{"formula": "zincblende InSb(110) surface", "sg": "F-43m", "case": "outermost layer InSb, subsurface InSb, from the bulk band edges", "xc": "r2SCAN+rVV10", "electron affinity (EA) [eV]": 4.6, "experiment": "electron affinity = 4.59 eV (single crystal, (110) face, photoelectric threshold minus gap)"}
{"formula": "Ba2SmNbO6(100) surface", "sg": "Fm-3m", "case": "outermost layer SmNbO4, subsurface O, from the bulk band edges", "xc": "DFT-HSE06", "remark": "4f levels left out", "electron affinity (EA) [eV]": 1.4}
{"formula": "InGeTe3(10-11) surface", "sg": "P-31m", "case": "outermost layer Te, subsurface In, from the bulk band edges", "xc": "DFT-HSE06", "electron affinity (EA) [eV]": 4.6}
{"formula": "Ba3Sc(CO3)F7(010) surface", "sg": "Cmcm", "case": "outermost layer Sc, subsurface 4 F and 2 Ba, from the bulk band edges", "xc": "DFT-HSE06", "electron affinity (EA) [eV]": -0.3}
{"formula": "YScTe3", "sg": "P21/m", "case": "(10-2) surface, ending in Te over Te and Sc, from the bulk band edges", "xc": "r2SCAN+rVV10", "electron affinity (EA) [eV]": 4.8}
{"formula": "MgFe2O4(001) surface", "sg": "Cmcm", "case": "outermost layer MgO, subsurface O, from the bulk band edges", "xc": "r2SCAN+U", "electron affinity (EA) [eV]": 4.6}
{"formula": "MgZnSi2As4", "sg": "I-4", "case": "(001) surface, ending in half a plane of As over MgSi, from the bulk band edges", "xc": "DFT-HSE06", "electron affinity (EA) [eV]": 3.9}
{"formula": "Sr2ZnGe2O7(100) surface", "sg": "P-421m", "case": "outermost layer half a layer of ZnO, subsurface O, from the bulk band edges", "xc": "DFT-HSE06", "electron affinity (EA) [eV]": 2.3}